Simulation summary

According to sX-LDA, LiHgBr$_3$ (No. 12) has a computed smallest direct gap of 2.727 eV.
According to HSE06 hybrid DFT, CdMg$_3$S$_3$Se (No. 160) has a computed smallest direct gap of 3.248 eV and a hole mass (harmonic mean over directions) of 0.686 m_e.
According to DFT (PBEsol), LaAuO (No. 129) (remark: doubtful: the gap is so narrow that the bands may be crossed or inverted) has a computed smallest direct gap of 0.496 eV.
At the PBEsol0 level, HfTeH$_2$ (No. 160) shows a computed smallest direct gap of 1.847 eV.
At the HSE06 hybrid DFT level, BaLa2ZnSe5 (I4/mcm) (on the lattice of BaLa2ZnS5) shows a computed smallest direct gap of 1.449 eV.
At the r²SCAN0 level, MgSbS2Br (C2/m) shows a computed smallest direct gap of 3.449 eV.
According to SOGGA, SrTiP2O8 (C2/m) (in the SrHfP2O8 lattice) has a computed smallest direct gap of 2.513 eV.
At the GAM level, HfThCl8 (I-4m2) (+1.5% biaxial strain in the (110) plane) shows a computed smallest direct gap of 3.235 eV.